rhombohedral YFe3 in R-3m, No. 166, +0.8% biaxial strain in the (0001) plane by MACE-MPA-0 (machine-learned potential) -> E_strain 1.069 meV atom⁻¹, average in-plane normal stress (+ tensile, − compressive) 1.380 GPa
Co3Pd3In2Bi2 in Pmm2, -1% biaxial strain in the (010) plane by PET-OMat-S (machine-learned potential) -> E_strain 2.505 meV atom⁻¹, average in-plane normal stress (+ tensile, − compressive) -2.185 GPa
double perovskite barium zinc tungstate, +2.4% uniaxial strain along [110], other dimensions held by PBEsol -> E_strain 4.937 meV atom⁻¹, σ (uniaxial, tension positive) 5.222 GPa
rhombohedral lithium bismuthate (LiBiO3) in R-3c, No. 167, -2% biaxial strain in the (0001) plane by PBEsol -> E_strain 6.936 meV atom⁻¹, average in-plane normal stress (+ tensile, − compressive) -4.439 GPa
FeCoB2 in Pmn21, +0.75% biaxial strain in the (001) plane by PET-OMat-S (machine-learned potential) -> E_strain 1.284 meV atom⁻¹, average in-plane normal stress (+ tensile, − compressive) 3.454 GPa
SnSi9C2 in Cm, -1% uniaxial strain along [010] by PET-OMat-S (machine-learned potential) -> E_strain 0.696 meV atom⁻¹, σ (uniaxial, tension positive) -1.289 GPa
trigonal ordered MoS1.5Te0.5 in P3m1, No. 156, -0.5% uniaxial strain along [11-20] by rVV10 -> E_strain 0.270 meV atom⁻¹, σ (uniaxial, tension positive) -0.852 GPa
rutile-type zirconium(IV) oxide, -1.2% biaxial strain in the (100) plane by PBE -> E_strain 3.549 meV atom⁻¹, average in-plane normal stress (+ tensile, − compressive) -3.441 GPa